trigonal AgAlBe3S5 [P31m] was studied in DD-r2SCANH with spin-orbit coupling, where its energy by which the lowest direct gap exceeds the band gap with the DD-r2SCANH functional equals 0.12 eV. Within DFT-r2SCAN, Y4Pt3 [P4/mmm] is found to have a total magnetic moment per atom of 0.0 Bohr magnetons per atom. trigonal AcBiSb2Th2 [P-3m1] (wavelength: 633, thickness: 10) was studied in DFT-r2SCAN, where its b* color value (+ yellow, − blue) equals -8, its CIELAB chroma equals 8, its total solar absorptance of a smooth, flat surface equals 60 %, its VLT of a 10 nm film equals 45 % and its spectral width of the hyperbolic region equals 0.00 eV. orthorhombic CaIn4Pd [Cmcm] was studied in r2SCAN, from the optical spectrum, where its Drude plasma frequency equals 5.29 eV. Within DFT-r2SCAN, ZrCuSiAs-type LaZnAsO [P4/nmm] is found to have a bulk modulus of 75 GPa. orthorhombic AgAs3Ge2 [Cmc2_1] was studied in r2SCAN+D4, where its cell volume per atom equals 24 Å^3/atom. hexagonal CInLu2 [P6_3/mmc] was studied in r2SCAN, from the optical spectrum, where its Drude plasma frequency equals 3.78 eV. V4Ga3Al9 [Pmm2] was studied in DFT-r2SCAN, where its ρ_calc equals 4.74 g/cm3, its energy relative to the most stable decomposition products equals 12 meV/atom, its energy of cohesion equals 4.02 eV per atom and its N(EF) equals 0.19 per eV per atom. Within DFT-r2SCAN, Zr4Ga3Ge [Pmm2] is found to have a calculated bandgap energy of 0.0 eV. tetragonal Al2GaRh [P4_2/mnm] was studied in DFT-r2SCAN, where its calculated bandgap energy equals 0.0 eV. hexagonal AsNSr3 [P6_3/mmc] was studied in DFT-HSE06, where its total magnetic moment per atom equals 0.0 Bohr magnetons per atom. Within DD-RSH-CAM, orthorhombic Cl2HLi [Pmn2_1] is found to have an offset of the lowest direct gap above the band gap calculated with DD-RSH-CAM of 0.00 eV. Within r2SCAN+rVV10, rhombohedral Br6CaPd [R-3] is found to have a formation energy of -1.0 eV per atom. Within r2SCAN+rVV10, rhombohedral AsBe3Sc3Si [R3m] is found to have a total magnetic moment per atom of 0.0 Bohr magnetons per atom. orthorhombic CsGeI3 [Pmn2_1] was studied in r2SCAN with spin-orbit coupling, where its valence-band-edge spin splitting calculated with r²SCAN equals 0.000 meV, its r2SCAN Rashba coefficient αR at the valence band maximum equals 0.04 eV Å, its r2SCAN spin splitting at the conduction band minimum equals 71 meV, its r2SCAN Rashba coefficient αR at the CBM equals 1.96 eV Å and its r²SCAN single-axis weight of the spin polarisation at the bottom of the conduction band equals 97 %. Within r2SCAN, of the electrons alone, at long wavelengths, monoclinic AlCoO8V2 [Cm] is found to have a refractive index n of 2.624 and a birefringence of 0.442.